{"formula": "amorphous SiO₂ terminated with free OH groups at 1.4 per nm²", "case": "etch step (*O)3Si(OH) + HF(g) → (*O)3SiF + H2O(g) (HF replacing OH), Si site, reactant r(Si-O) = 1.62, 1.64, 1.64, 1.66 Å, rupture of the 1.62 Å bond, A_cell = 1.45 nm²", "xc": "r2SCAN+rVV10", "remark": "one patch of a glass that a learned potential made; one site of one small amorphous model; other bonds change too; the surface is metastable, as it has a lower form", "ZPE correction to E_a (adsorbed state → TS) [eV]": -0.06, "ZPE(TS) − ZPE(separated reactants) [eV]": 0.03, "zero-point contribution to ΔE_rxn from separated reactants to separated products [eV]": 0.02}
{"formula": "InGaZnO₄ quenched into the amorphous state at 270 K ps⁻¹", "case": "O atom (bonded to 1 In, 1 Ga and 2 Zn at 1.86 to 2.44 Å), no defects, quench #7", "xc": "LAK on r2SCAN geometries", "remark": "such values missed their lab check; a learned potential made the glass; the sign means little, as η is near 1", "nuclear quadrupole coupling constant C_Q of ¹⁷O [MHz]": 2.64}
{"formula": "zircon-type hafnium silicate", "case": "V_{Hf}-V_{O} complex, charge -3, spin 1/2, about Cs symmetry, nucleus: O with 1 Si at 1.63 Å and 2 Hf at 2.19 to 2.28 Å, 1.63 Å from the atom with the most spin", "xc": "DD-PBE0 on HSE06 geometries", "Fermi contact hyperfine coupling a_iso of ¹⁷O [MHz]": -79.8, "¹⁷O anisotropic HFCC A_aniso (A∥ = A_iso + 2A_aniso) [MHz]": -14.9, "spin density integrated over the atom's Voronoi cell [electrons]": 0.095}
{"formula": "monoclinic HfO2", "sg": "P21/c", "case": "Ca on Hf's site, net spin 0 μB at charge 0 and 1 μB at charge -1, in a metastable form at charge -1", "xc": "DD-r2SCAN + one-dimensional multiphonon theory with HSE06 coupling", "remark": "one charge is never the lowest (negative U); one vibration describes it poorly; the host also self-traps holes; from an extrapolated curve; other routes probably dominate; such values missed their lab check badly, and real capture can be far faster", "σ_p (direct multiphonon, 300 K, q = -1) [cm²]": 3.3e-23}
{"formula": "diffusion of the Sc vacancy along the coincidence interface of Al3Sc(111) with two sheets of graphene", "case": "near-coincidence match of 3:16 surface cells, in-plane rotation 30°, misfit accommodated by straining graphene 1.8% and 1.8%", "xc": "rev-vdW-DF2", "remark": "the same calculation in r2SCAN missed its lab check; an idealized interface", "segregation energy relative to the same defect in bulk Al₃Sc (negative = favourable) [eV]": 0.02}
{"formula": "(001) SrTiO₃/CaTiO₃ perovskite SL", "case": "1 and 1 cation planes in turn, stress-free, space group Pmc21, pseudocubic axes a ≤ b", "xc": "PBEsol", "remark": "not checked against measurements; omits the quantum motion that keeps real SrTiO3 non-polar", "average polar displacement of Ti along a [angstrom]": 0.070, "b component of the average Ti polar displacement [angstrom]": 0.070, "mean Ti polar displacement along the c axis [angstrom]": 0.000}
{"formula": "N-for-O substitution in amorphous In-Ga oxide with 2 In to every 1 Ga", "case": "threefold O site in the pristine host with Ga at 1.83 Å and In at 2.03 and 2.11 Å, E_F = E_C, ½N₂ and ½O₂ as references", "xc": "r2SCAN", "remark": "a learned potential made the glass; not checked against measurements, and a related check on crystals missed; a single hole may be bound too weakly; one site in one model", "ΔE_f (charge 0) [eV]": 4.71}
{"formula": "reaction Ru(chd)* + O* → Ru* + cyclo[CH(O)CH2CH2CHCHCH]* on Ru(10-11)", "case": "chd: 1,3-cyclohexadiene", "xc": "r2SCAN+rVV10//rev-vdW-DF2", "remark": "this method puts whole depositions too far uphill", "reaction energy at infinite separation of the adsorbed species [eV]": 0.85}
{"formula": "orthorhombic Hf0.5Zr0.5O2 between TiN(111) electrodes with 5.6 more O per nm²", "case": "O atom (bonded to 2 Zr at 2.10 to 2.43 Å and 2 Hf at 2.13 to 2.33 Å; 4.0 Å into the orthorhombic Hf0.5Zr0.5O2 from the electrode's outer plane that the polarization points away from) in a stack", "xc": "LAK ΔSCF on r2SCAN geometries", "remark": "atoms' shifts narrowly missed their lab check; one small model of the interface; the oxide has a head-to-head domain wall; the oxide's binding energies are probably too high", "Fermi-level-referenced O 1s binding energy (calibrated with one measured line) [eV]": 531.58}
{"formula": "ZrCl4 adsorbed on Si(100)-(2×1), with one OH and one H on each dimer, and every OH on the same side of the row", "case": "coverage 0.85 per nm², intact", "xc": "ωB97M-V//r2SCAN+rVV10", "remark": "not checked against measurements", "adsorption energy (negative if bound) [eV]": -1.47}
{"formula": "amorphous HfO₂ sandwiched between TiN(111) electrodes with 5.2 additional O atoms/nm²", "case": "N atom (bonded to 6 Ti at 2.03 to 2.14 Å; 1.1 Å into the electrode from the electrode's outer plane) in a stack", "xc": "r2SCAN ΔSCF", "remark": "atoms' shifts narrowly missed their lab check; one small model of the interface; the stack has a lower, rebuilt form", "Fermi-level-referenced N 1s binding energy (calibrated with one measured line) [eV]": 397.70, "ΔBE (N 1s, vs. electrode-interior mean) [eV]": 0.63}
{"formula": "clean copper (111) surface", "case": "ordered monolayer of the thiol C18H38S (R-SH → RS* + ½ H2, R = octadecyl), 1-molecule cell, 3.64 molecules/nm²", "xc": "BEEF-vdW on rev-vdW-DF2 geometries", "remark": "this kind of calculation missed its lab check; without the metal adatoms that real thiolates bind; such changes were mostly too negative", "overlayer-induced change in work function ΔW [eV]": -0.87}